DFT results

optB88-vdW//r2SCAN+rVV10 predicts that the reaction C5H9O2* + H* → tBuCOOH at a full inhibitor layer of pivalic acid (bound by tBuCOOH + OH* → C5H9O2* + H2O; 2.8 per nm²) on amorphous SiO2 with 4.1 OH per nm² (1.45 nm² cell) (remark: r2SCAN+rVV10 missed its lab check on layers' densities and losses; an approximate top, which may be no true saddle; an unconfirmed saddle; one patch of a glass that a learned potential made; the saddle covers only part of the step; the slab has a lower form) has an activation barrier of 1.10 eV.
RPBE//r2SCAN+rVV10 gives the etch step (*Si)2GeCl2 + HCl(g) → (*Si)GeCl3 + *SiH (HCl breaking the Ge-Si back bond; once the site has reacted with 1 Cl2; Ge in place of the reacting Si atom) on Si(100)-(2×1), with one Cl on each dimer atom (1.18 nm² cell) (remark: r2SCAN+rVV10 missed its lab check on barriers; a lower path may exist; includes the strain of a crowded layer) an activation barrier (from the adsorbed state) of 2.15 eV, a transition-state energy (relative to the separated reactants) of 2.02 eV and a reverse barrier of 1.97 eV.